dimer-reconstructed Si(100)-(2×1) surface with each dimer atom capped by one F, etch step (*Si)SiF3 + H(g) → *Si• + SiHF3(g) (H• breaking the last Si-Si back bond; once the site has reacted with 2 F2), 1.18 nm² cell by rev-vdW-DF2//r²SCAN+rVV10 (remark: not checked against measurements) → pre-reaction adsorption energy, negative for a bound state -0.04 eV, reaction energy from the separated reactants to the separated products -1.85 eV, energy of the adsorbed product state with respect to the separated reactants -2.23 eV, desorption energy of the gaseous reaction product 0.38 eV
amorphous SiO₂ surface bearing 4.1 OH groups per nm², reaction O-H* + SiH2(NEt2)2 → O-SiH2(NEt2)* + HNEt2 (first ligand exchange), 1.45 nm² cell by rev-vdW-DF2//r²SCAN+rVV10 (remark: not checked against measurements; one patch of a glass that a learned potential made) → adsorption energy prior to reaction, negative for binding -1.13 eV, reaction energy from separated reactants to separated products -1.10 eV, energy change from the separated reactants to the separated products, at the energetically preferred site found -1.30 eV
clean Ge(001)-(2×1), reaction GaCl3(g) → GaCl2* + Cl* (dissociative adsorption; the two halves go to opposite ends of two neighbouring dimers) at whichever two nearby dimer atoms give the lowest path (bare Ge and bare Ge), 2.56 nm² cell by RPBE//r²SCAN+rVV10 (remark: not checked against measurements) → adsorption energy prior to reaction, negative for binding -1.17 eV, reaction energy ΔE, separated reactants → product, at the most favorable site found -0.78 eV
adsorbate-free amorphous InGaZnO₄, etch step Cl2(g) → Cl (on 1 O) + Cl (on 1 Zn) (Cl2 breaking its Cl-Cl bond), 1.16 nm² cell by r²SCAN+rVV10 (remark: not checked against measurements; one patch of a glass that a learned potential made) → pre-reaction adsorption energy (negative = favorable) -0.72 eV, product energy minus the sum of the isolated reactant energies -1.28 eV
Si₀.₅Ge₀.₅(100)-(2×1), with one H on each dimer atom, etch step H2O2(g) → H2O (near the surface, with no covalent bond to it) + O (on its neighbour Si and a further Si), with the surface's Si-Si parted (the first reaction of H2O2 near the Ge-Si back bond of (*Si)2(*SiH)GeH), at a site where one Si atom starts bonded to Si at 2.35, Ge at 2.38, Ge at 2.40, Ge at 2.41 Å, 1.22 nm² cell by HSE06-D3(BJ)//r²SCAN+rVV10 with a ωB97M-V cluster correction (remark: not checked against measurements; one random arrangement of the alloy) → pre-reaction adsorption energy, negative for a bound state -0.26 eV, reaction energy with the separated reactants as the zero of energy -5.20 eV
(0001)-oriented beta-Si₃N₄ with surface concentrations of 6.0 NH₂/nm2 and 6.0 NH/nm2, reaction N-H* + SiMe3(NHSiMe3) → N-SiMe2(NHSiMe3)* + CH4 (first ligand exchange), 1.50 nm² cell by RPBE//r²SCAN+rVV10 (remark: not checked against measurements) → adsorption energy prior to reaction (negative values indicate binding) 0.36 eV, reaction energy from separated reactants to separated products -0.24 eV, pre-desorption reaction energy E_rxn (vs. separated reactants) -0.09 eV, ΔE for desorption of the volatile product -0.15 eV
fluorinated α-Al2O3(0001), with 15.3 F per nm², ligand transfer F* + AlCl(CH3)2 → Cl* + AlF(CH3)2, which hands Cl to a top Al atom (originally bonded to 3 O and 3 F; already with 1 Cl in place of as many F), 1.37 nm² cell by ωB97M-V//r²SCAN+rVV10 (remark: not checked against measurements) → pre-reaction adsorption energy, negative for a bound state -0.44 eV, energy of reaction from isolated reactants to desorbed products, with the surface in its most stable structure found 1.03 eV
fluorinated anatase TiO2(001), with 4.7 terminal F per nm², etch step HBr(g) → Br (on 1 Ti) + H (on 1 O) (HBr splitting its H-Br bond, starting over Ti and O), 1.28 nm² cell by r²SCAN+rVV10 (remark: not checked against measurements) → pre-reaction adsorption energy, negative for a bound state -0.30 eV, reaction energy with the separated reactants as the zero of energy -0.85 eV